Compound; Symmetry; Functional; Result
CeTh₂O₆; P3̄m1; r²SCAN; "electrons per atom (filled shells, Th 5f) 0.6; band centre from the valence band top (filled shells, Th 5f) -1.26 eV; electrons per atom (filled shells, O 2p) 4.7; band centre from the valence band top (filled shells, O 2p) -1.59 eV"
Co₂NiSi₂; P4/mbm; r²SCAN; "electrons per atom (filled shells, Co 3d) 8.1; band centre from the Fermi level (filled shells, Co 3d) -2.21 eV; electrons per atom (filled shells, Ni 3d) 8.9; band centre from the Fermi level (filled shells, Ni 3d) -1.69 eV; electrons per atom (filled shells, Si 3p) 2.9; band centre from the Fermi level (filled shells, Si 3p) -5.15 eV"
Te2Se; P63/mmc; r²SCAN+rVV10; "electrons per atom (filled shells, Te 5s) 2.0; band centre from the Fermi level (filled shells, Te 5s) -11.83 eV; electrons per atom (filled shells, Te 5p) 3.8; band centre from the Fermi level (filled shells, Te 5p) -3.90 eV; electrons per atom (filled shells, Se 4p) 4.4; band centre from the Fermi level (filled shells, Se 4p) -2.81 eV"
Rb2SeOF4; Cmcm; r²SCAN; "electrons per atom (filled shells, Rb 4p) 6.0; band centre from the valence band top (filled shells, Rb 4p) -7.81 eV; electrons per atom (filled shells, Se 4p) 2.0; band centre from the valence band top (filled shells, Se 4p) -4.52 eV; electrons per atom (filled shells, O 2p) 4.8; band centre from the valence band top (filled shells, O 2p) -1.46 eV"
VCoAs; F-43m; r²SCAN; "electrons per atom (filled shells, As 4p) 3.9; band centre from the Fermi level (filled shells, As 4p) -5.12 eV"
Zr₃RhAu₂Al₃; P6̄2m; r²SCAN; "electrons per atom (filled shells, Al 3p) 2.5; band centre from the Fermi level (filled shells, Al 3p) -3.03 eV"
Rb₂Li₂PdO₄; C2/m; r²SCAN; "electrons per atom (filled shells, Rb 4p) 5.9; band centre from the valence band top (filled shells, Rb 4p) -10.50 eV; electrons per atom (filled shells, Pd 4d) 8.0; band centre from the valence band top (filled shells, Pd 4d) -3.48 eV; electrons per atom (filled shells, O 2p) 5.1; band centre from the valence band top (filled shells, O 2p) -1.99 eV"
Ac₂Be₂SiO₇; P4̄2₁m; r²SCAN; "electrons per atom (filled shells, O 2p) 4.9; band centre from the valence band top (filled shells, O 2p) -2.49 eV"
TiCoNi₂; I4/mmm; r²SCAN; "electrons per atom (filled shells, Ti 3d) 3.0; band centre from the Fermi level (filled shells, Ti 3d) -2.51 eV; electrons per atom (filled shells, Co 3d) 7.8; band centre from the Fermi level (filled shells, Co 3d) -2.45 eV; electrons per atom (filled shells, Ni 3d) 8.8; band centre from the Fermi level (filled shells, Ni 3d) -2.25 eV"
Na₃CaB₅O₁₀; P1̄; r²SCAN; "electrons per atom (filled shells, B 2p) 1.1; band centre from the valence band top (filled shells, B 2p) -4.93 eV; electrons per atom (filled shells, O 2p) 5.0; band centre from the valence band top (filled shells, O 2p) -2.86 eV"
LaPtZn₂Ga; Imm2; r²SCAN; "electrons per atom (filled shells, Zn 3d) 9.9; band centre from the Fermi level (filled shells, Zn 3d) -7.39 eV; electrons per atom (filled shells, Ga 4s) 1.4; band centre from the Fermi level (filled shells, Ga 4s) -6.49 eV; electrons per atom (filled shells, Ga 4p) 2.7; band centre from the Fermi level (filled shells, Ga 4p) -2.89 eV"
K2U3Te4O18; P-1; r²SCAN; "electrons per atom (filled shells, K 3p) 6.0; band centre from the valence band top (filled shells, K 3p) -11.24 eV; electrons per atom (filled shells, U 6d) 1.7; band centre from the valence band top (filled shells, U 6d) -3.41 eV; electrons per atom (filled shells, U 5f) 2.5; band centre from the valence band top (filled shells, U 5f) -1.90 eV"
Ti₆ZnSn; P6̄m2; r²SCAN; "electrons per atom (filled shells, Sn 5p) 3.3; band centre from the Fermi level (filled shells, Sn 5p) -3.20 eV"
K₃PuV₂O₈; C2/m; r²SCAN+U; "electrons per atom (filled shells, V 3d) 2.9; band centre from the valence band top (filled shells, V 3d) -5.22 eV; electrons per atom (filled shells, O 2p) 4.8; band centre from the valence band top (filled shells, O 2p) -4.18 eV"
TbCoSn; Pnma; r²SCAN; "electrons per atom (filled shells, Tb 5d) 2.3; band centre from the Fermi level (filled shells, Tb 5d) -2.18 eV; electrons per atom (filled shells, Co 3d) 7.8; band centre from the Fermi level (filled shells, Co 3d) -2.18 eV; electrons per atom (filled shells, Sn 5s) 1.3; band centre from the Fermi level (filled shells, Sn 5s) -7.93 eV"
Sc₂Ti₂Sb₂N; I4/mmm; r²SCAN; "electrons per atom (filled shells, Sc 3d) 2.0; band centre from the Fermi level (filled shells, Sc 3d) -2.31 eV; electrons per atom (filled shells, Ti 3d) 2.8; band centre from the Fermi level (filled shells, Ti 3d) -2.30 eV; electrons per atom (filled shells, Sb 5s) 1.5; band centre from the Fermi level (filled shells, Sb 5s) -10.42 eV"
C₂₂H₂₆CuF₆N₆O₂Si; P1̄; r²SCAN+rVV10; "electrons per atom (filled shells, Si 3p) 0.6; band centre from the valence band top (filled shells, Si 3p) -6.08 eV; electrons per atom (filled shells, C 2p) 2.7; band centre from the valence band top (filled shells, C 2p) -5.34 eV; electrons per atom (filled shells, O 2p) 4.7; band centre from the valence band top (filled shells, O 2p) -3.87 eV"
BiIn₂CrO₆; R3; r²SCAN+U; "electrons per atom (filled shells, Bi 6s) 1.8; band centre from the valence band top (filled shells, Bi 6s) -8.53 eV; electrons per atom (filled shells, Bi 6p) 1.3; band centre from the valence band top (filled shells, Bi 6p) -4.33 eV; electrons per atom (filled shells, In 5s) 0.6; band centre from the valence band top (filled shells, In 5s) -5.65 eV"
Cs₄Au₂HI; Cmcm; r²SCAN+rVV10; "electrons per atom (filled shells, I 5p) 5.7; band centre from the valence band top (filled shells, I 5p) -1.98 eV"
CoMnGaSe₄; P4₁22; r²SCAN; "electrons per atom (filled shells, Ga 4p) 1.7; electrons per atom (filled shells, Se 4p) 4.6; band centre from the Fermi level (filled shells, Se 4p) -3.58 eV"
Mn4Ga11; P-1; r²SCAN; "electrons per atom (filled shells, Mn 3d) 5.8; band centre from the Fermi level (filled shells, Mn 3d) -2.63 eV; electrons per atom (filled shells, Ga 4s) 1.1; band centre from the Fermi level (filled shells, Ga 4s) -6.38 eV; electrons per atom (filled shells, Ga 4p) 2.1; band centre from the Fermi level (filled shells, Ga 4p) -4.29 eV"
Sc₅RhGa₄; P4/mmm; r²SCAN; "electrons per atom (filled shells, Sc 3d) 1.9; band centre from the Fermi level (filled shells, Sc 3d) -2.10 eV; electrons per atom (filled shells, Rh 4d) 8.4; band centre from the Fermi level (filled shells, Rh 4d) -2.88 eV; electrons per atom (filled shells, Ga 4s) 1.2; band centre from the Fermi level (filled shells, Ga 4s) -6.76 eV"
ScFeIn₅; P4/mmm; r²SCAN; "electrons per atom (filled shells, Sc 3d) 2.0; band centre from the Fermi level (filled shells, Sc 3d) -1.80 eV; electrons per atom (filled shells, Fe 3d) 6.8; band centre from the Fermi level (filled shells, Fe 3d) -2.51 eV; electrons per atom (filled shells, In 5s) 1.1; band centre from the Fermi level (filled shells, In 5s) -5.86 eV"
LaY₃Ru; P1̄; r²SCAN; "electrons per atom (filled shells, Ru 4d) 7.5; band centre from the Fermi level (filled shells, Ru 4d) -2.32 eV"